Simulation summary

DFT-PBEsol gives the (11-20) facet of Cd4 S1 Se1 Te2 (space group R3m, #160) (thickness t = 11.0 Å) an ionization potential of 5.42 eV.

DFT-r2SCAN predicts that the (0001) facet of Na3As-type trisodium antimonide (thickness t = 18.9 Å) has an ionization potential of 2.90 eV. As measured, Na3Sb (P63/mmc) has an ionisation energy of 3.1 eV (film, effective photoemission threshold of photocathode).

PW91 gives the (11-20) facet of CuPt-ordered GaP₀.₅As₀.₅ (thickness t = 5.9 Å) an ionization potential of 5.15 eV.

DFT-PBEsol predicts that a free-standing 2D crystal of lead monoxide (PbO) has an ionization potential of 4.76 eV.